AgGa2AsSe2 [I-4m2] by DD-RSH-CAM with spin-orbit coupling → calculated bandgap 1.09 eV
AgI [P6_3mc] by an optimally tuned hybrid with spin-orbit coupling → calculated bandgap 3.09 eV [experiment: AgI (phase not stated): band gap = 2.8 eV (direct)]
LiSnN [P6_3mc] by HSE06+D3 → calculated bandgap 1.25 eV
brownmillerite Ca2Al2O5 by HSE06 hybrid DFT → calculated bandgap 5.31 eV